Computed values

When tetragonal ordered NaBa₀.₅Sr₀.₅As (space group P-4m2) is calculated with SCAN+rVV10, the volume is 32.4 Å³ per atom. When monoclinic Sn₂PbCd₃S₆ (space group Pm) is calculated with PET-MAD-S 1.6 (machine-learned potential), the volume is 23.1 Å³ per atom.